DFT results

Compound	System	Functional	Remark	net growth per cycle (GPC) of Mo at 200 °C [atoms/nm²]
Mo((CH3)3CN)2(N(CH3)2)2/HCOOH thermal ALD process for Mo on Mo(321)	doses: 10 Pa for 2 s then 100 Pa for 10 s, with 5 s purges	a mean-field microkinetic model on optB88-vdW//rev-vdW-DF2 (worse than guessing on published processes)	this model missed its lab check; every site acts as a step edge in the model; the model has no sink for the precursor's carbon, so any that stays limits growth; saturation is unsure, as dense layers rebuild the surface; no growth of Mo, with solid C favoured; that may be false, as this functional puts deposition too far uphill; not yet steady	0.00